Simulation summary

crystal; space group; case; functional; remark; result
Zn5Hg2S6Se; Imm2; -; HSE; -; E_form -0.74 eV atom⁻¹
Ca5MgLa4; P2/m; -; r²SCAN; doubtful: the cell and its end members may not have kept one structure; Ca3La2–Mg3La2 mixing energy (R-3m endmembers as reference) 1.359 meV per atom
Sn3HgPb2S6; P-31m; -; PET-MAD-S 1.6 (machine-learned potential); -; cell volume per atom 25.0 A^3/atom
Ta2NbAsB2; Amm2; -; RPA@r²SCAN; -; E_form -0.08 eV atom⁻¹
V4Au2CN; P-3m1; -; r²SCAN; -; density of states within about 0.2 eV of the Fermi energy 0.618 states/eV per atom
AgAcPb2Se4; I4/mmm; fixed NaAcPb2Se4 cell; GGA-PBEsol; -; lowest Γ-point phonon frequency excluding acoustic modes (imaginary reported as negative) -51.65 cm-1
MgZnO2; Pmn21; -; LDA; -; cell volume per atom 12.1 A^3/atom
divanadium pentasulfide (V2S5); P21/m; -; rVV10; -; cell volume per atom 20.9 A^3/atom
Ca2Cu2Ge2C; C2/m; -; GGA-PBEsol; without LO-TO splitting; highest Γ-point phonon frequency 778 cm-1
monoclinic hafnium molybdate; C2/c; -; HSE; -; cell volume per atom 13.0 A^3/atom
Ruddlesden-Popper Ba2SnO4; I4/mmm; +3% uniaxial strain along [100]; GW (G0W0 from HSE06); -; calculated Eg 4.85 eV
BeHgGeSe4; I-4; -; HSE; -; E_form -0.47 eV atom⁻¹